Computed values

According to PBEsol on HSE06 geometries, Zn-site Cu in zinc(II) oxide (charge 0, spin 1/2, about Cs symmetry, nucleus: Zn with 4 O at 1.97 Å, 3.23 Å from the atom with the most spin) (remark: not a gapped ground state in this method; its structure isn't quite that of the measured centre; the isotropic part lacks core polarization) has an a_iso(⁶⁷Zn) of -0.45 MHz and an axial hyperfine parameter b(⁶⁷Zn) (where A∥ = a + 2b) of 0.79 MHz.
According to PBE0-D3(BJ)//ωB97X-D3(BJ), the dissociation of gaseous HfCl3(O2CH) into HfCl3 and O2CH (remark: not checked against measurements) has a bond cleavage energy at 0 K of 5.41 eV.